Relaxed structures from a DFT study of an O vacancy near the interface of SiO2 on the polar faces of 4H-SiC (model 3)

They can include metastable forms and reference structures, such as a clean host or a free molecule. Learned potentials proposed many of the starting structures, and made any amorphous part.

A reaction's end (C91H9O61Si119, charge +1), relaxed in r2SCAN:
280
Lattice="11.0972 0 0 -0.4268 11.089 0 -0.2774 0.1456 26.3739" pbc="T T T"
C 8.626 9.093 0.384
C 3.303 7.47 0.547
H 8.861 8.014 0.538
C 8.043 0.787 0.641
C 4.117 4.483 0.608
C 5.52 9.643 0.647
C 0.097 0.116 0.655
C 5.034 1.523 0.706
C 10.155 3.013 0.707
C 7.13 3.744 0.678
C 1.163 5.219 0.721
C 6.285 6.677 0.739
C 0.358 8.154 0.707
C 2.004 2.22 0.784
C 9.3 5.912 0.811
C 2.437 10.414 0.796
Si 9.792 1.27 1.236
Si 10.293 9.503 1.216
Si 6.74 2.006 1.314
Si 3.74 2.753 1.271
Si 0.746 3.505 1.343
Si 8.851 4.178 1.334
Si 5.822 4.931 1.31
Si 2.874 5.735 1.253
Si -0.085 6.446 1.349
Si 5.009 7.944 1.276
Si 2.053 8.649 1.316
Si 7.214 10.147 1.254
Si 4.205 10.882 1.278
Si 7.924 6.906 1.461
Si 1.661 0.556 1.594
C 10.167 9.411 3.139
C 7.201 10.12 3.148
C 9.746 1.264 3.161
C 6.74 2.001 3.192
C 3.737 2.751 3.178
C 0.755 3.494 3.224
C 8.86 4.208 3.216
C 5.862 4.958 3.192
C 2.892 5.721 3.161
C -0.088 6.448 3.221
C 8.013 7.183 3.238
C 5.016 7.926 3.169
C 2.047 8.654 3.208
C 4.18 10.872 3.181
C 1.623 0.532 3.378
Si 6.323 0.268 3.81
Si 8.453 2.479 3.833
Si 5.445 3.23 3.831
Si 2.468 3.993 3.83
Si 4.586 6.203 3.825
Si 9.747 7.693 3.833
Si 6.718 8.424 3.827
Si 3.745 9.156 3.84
Si 8.896 10.633 3.814
Si 3.354 1.032 3.88
Si 0.322 1.782 3.889
Si 10.575 4.724 3.857
Si 7.573 5.418 3.864
Si 1.621 6.937 3.85
Si 0.764 9.87 3.882
C 6.318 0.271 5.707
C 8.449 2.494 5.723
C 5.454 3.24 5.718
C 2.471 3.991 5.725
C 10.579 4.731 5.742
C 7.584 5.458 5.735
C 4.595 6.204 5.715
C 1.618 6.941 5.739
C 9.727 7.69 5.725
C 6.728 8.417 5.713
C 3.744 9.158 5.731
C 8.881 10.63 5.715
C 3.337 1.03 5.757
C 0.33 1.776 5.764
C 0.758 9.884 5.765
Si 6.736 2.002 6.342
Si 1.616 0.537 6.386
Si 9.725 1.266 6.368
Si 3.748 2.76 6.367
Si 0.766 3.503 6.379
Si 8.876 4.225 6.358
Si 5.868 4.969 6.354
Si 2.893 5.712 6.37
Si -0.089 6.458 6.374
Si 8.017 7.193 6.353
Si 5.019 7.925 6.361
Si 2.042 8.66 6.389
Si 10.15 9.405 6.388
Si 7.171 10.135 6.352
Si 4.183 10.877 6.367
C 9.724 1.266 8.242
C 6.729 2.005 8.219
C 3.74 2.762 8.242
C 8.878 4.236 8.23
C 5.868 4.976 8.23
C 8.022 7.195 8.233
C 5.018 7.925 8.245
C 7.168 10.13 8.238
C 4.173 10.881 8.246
C 1.611 0.541 8.277
C 0.767 3.504 8.263
C 2.889 5.717 8.255
C -0.086 6.468 8.261
C 2.04 8.668 8.277
C 10.151 9.41 8.278
Si 7.161 3.742 8.833
Si 8.017 0.77 8.856
Si 5.011 1.526 8.866
Si 2.046 2.272 8.912
Si 10.153 2.991 8.871
Si 4.157 4.481 8.887
Si 1.185 5.232 8.908
Si 9.306 5.971 8.876
Si 6.315 6.704 8.864
Si 3.312 7.432 8.915
Si 0.335 8.189 8.937
Si 8.451 8.907 8.912
Si 5.455 9.649 8.877
Si 2.465 10.393 8.906
Si 10.569 11.135 8.922
C 8.008 0.763 10.726
C 4.999 1.53 10.746
C 10.152 2.987 10.747
C 7.165 3.749 10.693
C 6.322 6.71 10.74
C 2.047 2.283 10.818
C 4.149 4.485 10.777
C 1.18 5.239 10.806
C 9.321 5.979 10.759
C 3.303 7.43 10.823
C 8.459 8.901 10.826
C 5.449 9.645 10.761
C 2.46 10.402 10.799
C -0.537 11.147 10.83
C 0.339 8.206 10.857
Si 6.726 2.016 11.282
Si 8.884 4.242 11.311
Si 5.878 4.981 11.31
Si 1.61 0.555 11.435
Si 9.671 1.287 11.425
Si 0.743 3.513 11.411
Si 8.027 7.156 11.438
Si 5.027 7.915 11.393
Si 7.159 10.135 11.39
Si 4.176 10.887 11.387
Si 3.764 2.774 11.465
Si 2.877 5.7 11.477
Si -0.083 6.475 11.464
Si 2.053 8.695 11.488
Si 10.151 9.435 11.516
C 6.72 2.001 13.09
C 8.909 4.258 13.133
C 5.859 4.99 13.125
C 1.608 0.591 13.317
C 9.617 1.303 13.348
C 0.712 3.523 13.29
C 5.031 7.883 13.268
C 7.142 10.115 13.266
C 4.193 10.888 13.267
C 3.795 2.783 13.443
C 2.871 5.681 13.439
C -0.06 6.49 13.384
C 8.029 7.114 13.366
C 2.083 8.726 13.421
C 10.153 9.466 13.481
Si 6.324 0.34 13.776
Si 0.242 1.8 13.842
Si 3.363 1.027 13.914
Si 8.287 2.657 13.86
Si 5.651 3.302 13.891
Si 10.514 4.763 13.895
Si 7.539 5.268 13.885
Si 4.639 6.141 13.88
Si 6.742 8.358 13.853
Si 2.392 3.918 14.042
Si 1.654 7.002 14.037
Si 9.717 7.687 14.02
Si 3.856 9.168 13.96
Si 8.777 10.672 14.011
Si 0.807 9.996 14.066
C 7.166 3.731 15.111
O 6.439 0.578 15.391
O 3.424 0.846 15.537
O 0.091 1.878 15.454
O 10.203 4.831 15.528
O 4.87 5.934 15.495
H 9.703 7.654 15.503
O 6.701 8.268 15.479
O 4.222 9.165 15.591
O 8.448 10.721 15.647
O 2.055 3.643 15.674
O 1.776 7.212 15.673
O 1.013 10.247 15.71
H 7.17 3.724 16.197
Si 1.018 2.654 16.522
Si 5.541 8.771 16.497
Si 7.096 11.138 16.47
Si 2.399 0.17 16.59
Si 10.512 4.886 17.117
Si 4.707 6.068 17.093
Si 1.861 6.767 17.228
O 1.706 1.449 17.334
O 6.288 9.976 17.286
O 7.865 1.233 17.504
O 0.018 3.438 17.522
O 0.577 5.895 17.498
O 3.167 5.871 17.485
O 5.181 7.567 17.511
O 2.717 10.533 17.812
O 5.515 4.931 17.888
O 9.331 5.464 18.07
O 1.836 7.862 18.421
Si 7.555 1.697 19.001
O 7.006 3.213 19.078
Si 5.718 4.167 19.296
O 10.525 7.618 19.45
Si 2.554 10.563 19.422
Si 9.602 6.268 19.479
O 6.471 0.717 19.727
O 4.441 3.257 19.719
Si 0.916 8.223 19.718
O 8.941 1.626 19.842
O 1.139 9.839 19.835
O 3.807 9.671 19.95
O 3.024 0.984 20.032
O 8.154 6.747 19.985
O 10.286 5.177 20.48
O 6.016 5.266 20.456
O 5.873 7.943 20.459
Si 3.781 2.212 20.78
Si 6.779 6.654 20.809
Si 4.768 8.973 21.038
O 1.375 7.634 21.174
Si 6.206 0.638 21.336
Si 8.987 1.654 21.449
O 4.934 1.552 21.713
O 2.803 3.034 21.772
O 5.55 10.189 21.796
Si 10.266 4.5 21.943
O 9.947 0.469 22.001
O 7.51 1.298 22.039
O 9.469 3.095 21.969
O 3.843 8.108 22.034
O 2.809 5.68 22.069
Si 2.497 7.258 22.272
O 7.149 6.657 22.399
O 0.636 4.252 22.54
Si 2.243 4.273 22.635
O 9.511 5.52 22.94
Si 8.168 6.149 23.533
Si 9.601 11.06 23.518
O 9.249 9.509 23.776
O 2.082 7.553 23.857
O 0.42 0.324 24.019
O 2.66 4.217 24.218
O 8.967 0.669 24.507
O 7.466 5.115 24.529
O 7.373 2.548 24.636
O 8.626 7.295 24.585
O 6.658 8.931 24.578
O 4.07 9.044 24.631
O 6.223 0.208 24.701
O 5.192 3.898 24.662
O 4.17 6.337 24.754
Si 8.242 8.831 24.856
Si 3.257 7.676 25.011
Si 3.905 4.76 25.106
Si 7.554 1.054 25.165
Si 6.714 3.883 25.197
Si 5.396 9.78 25.168
Si 0.939 0.544 25.512
O 1.475 2.09 25.724
O 1.805 10.624 25.734
H 4.744 1.667 25.983
H 9.903 3.207 25.983
H 0.839 5.344 25.996
H 6.094 6.796 26.022
H 0.135 8.25 25.983
H 8.986 6.063 26.099

A reaction's end (C91H9O61Si119, charge +1), relaxed in r2SCAN:
280
Lattice="11.0972 0 0 -0.4268 11.089 0 -0.2774 0.1456 26.3739" pbc="T T T"
C 3.308 7.467 0.549
C 8.534 8.912 0.546
C 8.026 0.793 0.648
C 4.129 4.486 0.614
C 0.056 0.066 0.657
C 5.027 1.528 0.71
C 10.145 3.013 0.717
C 7.132 3.753 0.683
C 1.178 5.205 0.727
C 6.323 6.701 0.726
C 0.365 8.143 0.717
C 5.505 9.655 0.659
C 1.987 2.2 0.787
C 9.334 5.91 0.769
C 2.426 10.41 0.797
Si 9.781 1.262 1.241
Si 10.233 9.428 1.246
Si 6.732 2.013 1.324
Si 3.732 2.754 1.273
Si 0.742 3.495 1.348
Si 5.849 4.976 1.307
Si 2.885 5.732 1.26
Si 8.035 7.189 1.285
Si 5.026 7.94 1.276
Si 2.055 8.648 1.321
Si 7.209 10.149 1.268
Si 4.193 10.888 1.283
Si 8.846 4.194 1.353
Si -0.06 6.439 1.358
Si 1.634 0.533 1.595
C 9.743 1.266 3.164
C 6.738 2.009 3.195
C 3.736 2.755 3.178
C 0.756 3.494 3.227
C 8.863 4.217 3.218
C 5.869 4.971 3.185
C 2.897 5.723 3.164
C -0.082 6.449 3.224
C 8.039 7.191 3.165
C 5.023 7.931 3.167
C 2.052 8.655 3.211
C 10.172 9.409 3.161
C 7.196 10.134 3.157
C 4.177 10.878 3.183
C 1.62 0.53 3.38
Si 6.321 0.273 3.814
Si 8.452 2.487 3.833
Si 5.449 3.245 3.826
Si 2.47 3.996 3.83
Si 7.585 5.461 3.823
Si 4.595 6.209 3.822
Si 9.739 7.691 3.831
Si 6.742 8.417 3.805
Si 3.752 9.158 3.839
Si 8.896 10.634 3.819
Si 3.352 1.036 3.878
Si 0.321 1.782 3.89
Si 10.578 4.727 3.857
Si 1.627 6.938 3.852
Si 0.765 9.869 3.888
C 6.319 0.276 5.709
C 8.451 2.499 5.722
C 5.456 3.246 5.714
C 2.473 3.993 5.725
C 10.583 4.733 5.741
C 7.59 5.469 5.713
C 4.598 6.208 5.713
C 1.622 6.943 5.74
C 9.73 7.689 5.726
C 6.737 8.416 5.701
C 3.748 9.161 5.731
C 8.883 10.633 5.718
C 3.338 1.033 5.756
C 0.331 1.778 5.765
C 0.763 9.886 5.769
Si 6.737 2.006 6.339
Si 8.874 4.234 6.348
Si 5.877 4.976 6.342
Si 8.021 7.194 6.347
Si 7.173 10.135 6.346
Si 1.618 0.538 6.386
Si 9.726 1.269 6.367
Si 3.752 2.763 6.364
Si 0.768 3.505 6.378
Si 2.898 5.715 6.367
Si -0.086 6.46 6.372
Si 5.027 7.928 6.353
Si 2.048 8.662 6.389
Si 10.152 9.405 6.386
Si 4.185 10.881 6.366
C 9.727 1.269 8.241
C 6.732 2.008 8.218
C 3.743 2.764 8.24
C 8.88 4.24 8.225
C 5.873 4.979 8.224
C 8.025 7.197 8.231
C 5.023 7.927 8.241
C 7.17 10.131 8.235
C 4.176 10.883 8.246
C 1.614 0.543 8.278
C 0.77 3.506 8.262
C 2.893 5.719 8.254
C -0.082 6.47 8.261
C 2.044 8.669 8.278
C 10.154 9.411 8.278
Si 7.165 3.745 8.828
Si 8.019 0.772 8.852
Si 5.014 1.528 8.863
Si 2.049 2.274 8.909
Si 10.155 2.994 8.866
Si 4.162 4.483 8.882
Si 1.189 5.234 8.905
Si 9.309 5.973 8.872
Si 6.319 6.706 8.859
Si 3.317 7.434 8.911
Si 0.338 8.191 8.934
Si 8.454 8.909 8.909
Si 5.458 9.65 8.874
Si 2.469 10.395 8.905
Si 10.572 11.137 8.919
C 8.01 0.764 10.725
C 5.003 1.53 10.745
C 10.155 2.988 10.744
C 7.168 3.751 10.691
C 6.325 6.711 10.738
C -0.107 0.06 10.829
C 2.051 2.284 10.816
C 4.153 4.486 10.774
C 1.184 5.24 10.804
C 9.324 5.98 10.757
C 3.307 7.431 10.822
C 8.462 8.902 10.824
C 5.452 9.645 10.761
C 2.463 10.403 10.799
C 0.342 8.208 10.856
Si 6.729 2.017 11.279
Si 8.887 4.243 11.307
Si 5.881 4.982 11.306
Si 1.613 0.556 11.433
Si 9.674 1.288 11.421
Si 0.746 3.514 11.407
Si 8.03 7.157 11.434
Si 5.031 7.915 11.39
Si 7.162 10.136 11.388
Si 4.18 10.888 11.385
Si 3.768 2.775 11.462
Si 2.881 5.701 11.473
Si -0.08 6.476 11.46
Si 2.057 8.695 11.486
Si 10.154 9.436 11.512
C 6.724 2.001 13.088
C 8.912 4.258 13.13
C 5.863 4.99 13.123
C 1.611 0.591 13.316
C 9.62 1.304 13.346
C 0.716 3.523 13.288
C 5.035 7.883 13.268
C 7.146 10.116 13.267
C 4.197 10.887 13.268
C 3.798 2.783 13.443
C 2.875 5.681 13.438
C -0.057 6.491 13.382
C 8.033 7.115 13.363
C 2.086 8.725 13.422
C 10.155 9.466 13.481
Si 6.327 0.341 13.776
Si 0.246 1.8 13.838
Si 6.746 8.358 13.85
Si 3.366 1.026 13.912
Si 8.291 2.657 13.857
Si 5.655 3.302 13.888
Si 10.519 4.763 13.889
Si 7.543 5.269 13.882
Si 4.643 6.14 13.877
Si 2.396 3.918 14.039
Si 1.657 7.001 14.034
Si 9.72 7.688 14.017
Si 3.859 9.167 13.959
Si 8.78 10.674 14.011
Si 0.81 9.996 14.062
C 7.17 3.731 15.109
O 6.441 0.58 15.394
O 3.427 0.844 15.537
O 0.095 1.876 15.451
O 10.211 4.832 15.525
O 4.873 5.927 15.494
H 9.707 7.653 15.501
O 6.707 8.266 15.478
O 4.225 9.16 15.593
O 8.45 10.727 15.649
O 2.058 3.644 15.674
O 1.777 7.204 15.674
O 1.012 10.245 15.71
H 7.175 3.724 16.195
Si 1.023 2.652 16.517
Si 5.546 8.766 16.494
Si 7.096 11.139 16.472
Si 2.398 0.169 16.585
Si 10.519 4.881 17.11
Si 4.712 6.061 17.091
Si 1.865 6.76 17.227
O 1.709 1.448 17.332
O 6.29 9.972 17.286
O 7.859 1.227 17.52
O 0.021 3.434 17.521
O 0.58 5.89 17.508
O 3.174 5.868 17.491
O 5.192 7.558 17.509
O 2.709 10.53 17.813
O 5.519 4.922 17.893
O 9.332 5.454 18.065
O 1.838 7.856 18.423
Si 7.552 1.683 19.019
O 7.015 3.207 19.108
Si 5.719 4.159 19.3
Si 2.537 10.566 19.42
Si 9.604 6.247 19.475
O 10.535 7.589 19.47
O 6.454 0.716 19.74
O 4.442 3.257 19.735
Si 0.923 8.211 19.721
O 1.128 9.831 19.836
O 8.935 1.581 19.869
O 3.004 0.988 20.028
O 8.16 6.744 19.984
O 3.791 9.682 19.96
O 5.87 7.966 20.426
O 10.255 5.134 20.481
O 6.015 5.274 20.455
Si 3.762 2.21 20.784
Si 6.764 6.675 20.766
Si 4.761 8.981 21.034
O 1.387 7.629 21.178
Si 6.186 0.64 21.349
Si 8.98 1.587 21.477
O 4.905 1.542 21.724
O 2.776 3.031 21.769
O 5.546 10.186 21.803
Si 10.267 4.449 21.936
O 9.867 0.34 22.035
O 9.529 3.013 21.994
O 3.861 8.088 22.026
O 7.483 1.313 22.053
O 2.818 5.671 22.074
Si 2.508 7.251 22.278
O 7.126 6.709 22.379
O 0.631 4.284 22.562
Si 2.243 4.272 22.648
O 9.461 5.475 22.919
Si 8.095 6.071 23.457
Si 9.573 10.985 23.57
O 2.087 7.551 23.856
O 0.388 0.309 24.024
O 9.28 9.434 23.963
O 2.656 4.205 24.227
O 8.912 0.607 24.51
O 7.427 5.106 24.516
O 7.378 2.546 24.638
O 8.583 7.236 24.633
O 6.671 8.941 24.615
O 4.081 9.025 24.624
O 6.194 0.209 24.703
O 5.181 3.881 24.663
O 4.164 6.324 24.743
Si 3.259 7.667 25.021
Si 3.899 4.752 25.121
Si 8.211 8.864 25.054
Si 7.523 1.048 25.183
Si 6.692 3.86 25.221
Si 5.379 9.784 25.192
Si 0.912 0.517 25.523
H 8.764 6.731 25.485
O 1.443 2.067 25.725
O 1.79 10.61 25.731
H 4.735 1.669 25.987
H 9.895 3.199 25.992
H 0.859 5.334 26.001
H 6.028 6.828 26.005
H 0.141 8.252 25.992
H 9.265 5.699 26.123

A reaction's end (C91H9O61Si119, charge +1), relaxed in r2SCAN:
280
Lattice="11.0972 0 0 -0.4268 11.089 0 -0.2774 0.1456 26.3739" pbc="T T T"
H 8.122 9.683 0.241
C 8.726 8.771 0.424
C 4.128 4.49 0.624
C 3.337 7.467 0.551
C 0.063 0.074 0.651
C 8.023 0.815 0.654
C 5.024 1.54 0.716
C 10.149 3.013 0.709
C 7.131 3.769 0.675
C 1.181 5.209 0.727
C 6.332 6.72 0.733
C 0.418 8.13 0.721
C 5.495 9.662 0.666
C 1.993 2.209 0.799
C 9.326 5.937 0.783
C 2.419 10.414 0.79
Si 9.796 1.273 1.249
Si 10.308 9.419 1.234
Si 6.716 2.067 1.327
Si 3.73 2.77 1.286
Si 0.743 3.505 1.348
Si 8.861 4.228 1.315
Si 5.851 4.991 1.303
Si 2.886 5.736 1.261
Si -0.072 6.436 1.346
Si 8.05 7.173 1.296
Si 5.033 7.934 1.291
Si 2.084 8.642 1.32
Si 4.163 10.912 1.284
Si 6.983 10.358 1.427
Si 1.634 0.544 1.595
C 9.743 1.28 3.167
C 6.734 2.027 3.201
C 3.736 2.767 3.189
C 0.755 3.506 3.229
C 8.864 4.233 3.202
C 5.868 4.987 3.186
C 2.896 5.734 3.168
C -0.081 6.46 3.224
C 8.03 7.222 3.179
C 5.021 7.944 3.179
C 2.058 8.666 3.213
C 10.174 9.419 3.152
C 7.185 10.158 3.211
C 4.172 10.892 3.189
C 1.618 0.54 3.381
Si 8.453 2.512 3.832
Si 5.445 3.267 3.834
Si 2.466 4.009 3.835
Si 7.588 5.477 3.821
Si 4.592 6.218 3.828
Si 9.739 7.7 3.832
Si 6.732 8.415 3.829
Si 3.749 9.168 3.849
Si 8.915 10.654 3.826
Si 6.292 0.316 3.855
Si 3.344 1.051 3.887
Si 0.323 1.797 3.893
Si 10.575 4.741 3.854
Si 1.623 6.948 3.853
Si 0.768 9.878 3.889
C 6.313 0.292 5.729
C 8.45 2.51 5.721
C 5.455 3.259 5.72
C 2.471 4.004 5.729
C 10.581 4.743 5.741
C 7.589 5.48 5.713
C 4.597 6.219 5.718
C 1.621 6.954 5.742
C 9.73 7.701 5.728
C 6.733 8.428 5.715
C 3.747 9.173 5.738
C 8.884 10.643 5.72
C 3.335 1.044 5.762
C 0.33 1.788 5.767
C 0.762 9.896 5.771
Si 6.737 2.026 6.349
Si 8.874 4.246 6.35
Si 5.878 4.989 6.347
Si 1.615 0.548 6.391
Si 9.725 1.282 6.37
Si 3.749 2.775 6.369
Si 0.766 3.516 6.381
Si 2.896 5.725 6.372
Si -0.086 6.47 6.374
Si 8.022 7.203 6.352
Si 5.023 7.937 6.363
Si 2.045 8.67 6.394
Si 10.153 9.412 6.391
Si 7.173 10.145 6.356
Si 4.177 10.891 6.379
C 9.725 1.276 8.242
C 6.731 2.017 8.223
C 3.742 2.772 8.244
C 8.879 4.248 8.226
C 5.873 4.987 8.227
C 8.024 7.204 8.234
C 5.021 7.935 8.246
C 7.169 10.14 8.239
C 1.612 0.55 8.28
C 0.769 3.513 8.264
C 2.891 5.727 8.257
C -0.083 6.478 8.262
C 2.042 8.677 8.28
C 10.154 9.419 8.281
C 4.173 10.891 8.254
Si 7.164 3.754 8.833
Si 10.997 0.055 8.923
Si 8.018 0.781 8.857
Si 5.012 1.536 8.869
Si 2.047 2.281 8.913
Si 10.154 3.002 8.869
Si 4.161 4.491 8.886
Si 1.188 5.241 8.908
Si 9.308 5.98 8.875
Si 6.318 6.714 8.864
Si 3.315 7.441 8.916
Si 0.337 8.197 8.938
Si 8.454 8.915 8.912
Si 5.456 9.657 8.879
Si 2.465 10.401 8.91
C 8.009 0.769 10.727
C 5.001 1.535 10.748
C 10.153 2.993 10.745
C 7.167 3.755 10.693
C 6.325 6.716 10.739
C -0.109 0.065 10.831
C 2.05 2.288 10.818
C 4.152 4.491 10.776
C 1.182 5.244 10.806
C 9.324 5.984 10.759
C 3.305 7.436 10.824
C 8.461 8.906 10.825
C 5.451 9.65 10.762
C 2.46 10.407 10.801
C 0.341 8.212 10.858
Si 6.728 2.022 11.282
Si 8.886 4.247 11.309
Si 5.881 4.986 11.308
Si 1.611 0.56 11.436
Si 9.673 1.293 11.424
Si 0.745 3.517 11.41
Si 8.03 7.16 11.436
Si 5.03 7.919 11.393
Si 7.161 10.139 11.389
Si 4.177 10.891 11.387
Si 3.767 2.779 11.466
Si 2.879 5.705 11.476
Si -0.081 6.48 11.464
Si 2.055 8.699 11.49
Si 10.153 9.44 11.516
C 6.722 2.001 13.091
C 8.911 4.26 13.13
C 5.863 4.991 13.122
C 1.61 0.593 13.317
C 9.619 1.306 13.348
C 0.715 3.524 13.288
C 5.033 7.884 13.267
C 7.144 10.116 13.264
C 4.193 10.886 13.267
C 3.798 2.784 13.444
C 2.873 5.682 13.437
C -0.057 6.493 13.384
C 8.032 7.116 13.362
C 2.084 8.727 13.424
C 10.154 9.468 13.481
Si 6.323 0.338 13.77
Si 0.245 1.801 13.84
Si 6.745 8.358 13.849
Si 3.365 1.026 13.916
Si 8.29 2.659 13.859
Si 5.654 3.304 13.89
Si 10.518 4.764 13.89
Si 7.542 5.27 13.883
Si 4.641 6.139 13.875
Si 2.395 3.919 14.041
Si 1.657 7.002 14.039
Si 9.719 7.689 14.019
Si 3.858 9.165 13.963
Si 8.777 10.674 14.01
Si 0.808 9.998 14.066
C 7.17 3.732 15.109
O 6.423 0.562 15.386
O 3.426 0.839 15.538
O 0.096 1.873 15.453
O 10.21 4.825 15.521
O 4.87 5.919 15.487
H 9.704 7.655 15.502
O 6.707 8.26 15.475
O 4.224 9.148 15.596
O 8.441 10.722 15.645
O 2.058 3.641 15.673
O 1.788 7.205 15.676
O 1.011 10.245 15.711
H 7.175 3.725 16.195
Si 1.023 2.65 16.52
Si 5.545 8.749 16.497
Si 7.082 11.126 16.463
Si 2.398 0.166 16.591
Si 10.519 4.878 17.107
Si 4.717 6.037 17.087
Si 1.873 6.753 17.23
O 1.711 1.448 17.334
O 6.287 9.959 17.284
O 7.825 1.234 17.487
O 0.02 3.43 17.52
O 0.585 5.884 17.494
O 3.178 5.854 17.488
O 5.202 7.534 17.506
O 2.708 10.525 17.817
O 5.519 4.875 17.858
O 9.332 5.454 18.051
O 1.847 7.842 18.43
Si 7.54 1.655 19
O 7.033 3.188 19.116
Si 5.724 4.133 19.281
Si 2.544 10.552 19.427
Si 9.604 6.232 19.473
O 10.545 7.57 19.476
O 6.429 0.703 19.721
O 4.449 3.226 19.717
Si 0.93 8.195 19.73
O 8.936 1.471 19.81
O 1.135 9.816 19.84
O 3.011 0.97 20.044
O 8.156 6.728 19.961
O 3.801 9.667 19.953
O 5.994 5.268 20.409
O 5.879 7.953 20.408
O 10.261 5.107 20.456
Si 3.775 2.198 20.787
Si 6.765 6.65 20.756
Si 4.78 8.967 21.022
O 1.404 7.619 21.186
Si 6.198 0.63 21.336
Si 9.021 1.49 21.415
O 4.925 1.539 21.728
O 2.793 3.029 21.77
O 5.56 10.177 21.794
O 9.682 2.87 21.881
Si 10.27 4.369 21.89
O 9.866 0.234 22.008
O 7.516 1.292 22.016
O 3.879 8.088 22.026
O 2.846 5.667 22.083
O 7.109 6.645 22.348
Si 2.532 7.245 22.279
O 0.639 4.306 22.538
Si 2.244 4.271 22.64
O 9.327 5.222 22.871
Si 8.09 6.028 23.456
Si 9.607 10.975 23.562
O 2.132 7.553 23.865
O 0.403 0.385 24.007
O 9.415 9.431 23.966
O 2.635 4.202 24.229
O 8.716 7.148 24.429
O 8.938 0.599 24.504
O 7.281 5.138 24.502
O 7.396 2.548 24.646
O 4.18 8.971 24.637
O 6.23 0.182 24.698
O 5.132 3.774 24.703
O 6.795 8.93 24.671
O 4.19 6.281 24.753
Si 8.371 8.625 24.908
Si 3.309 7.638 25.02
Si 3.889 4.715 25.123
Si 7.547 1.044 25.155
Si 6.666 3.857 25.205
Si 5.474 9.745 25.182
Si 0.922 0.545 25.51
O 1.462 2.086 25.738
O 1.791 10.623 25.727
H 4.73 1.687 25.993
H 9.914 3.203 25.985
H 0.853 5.337 26.003
H 6.056 6.836 26.012
H 0.175 8.242 25.997
H 9.085 6.069 26.068
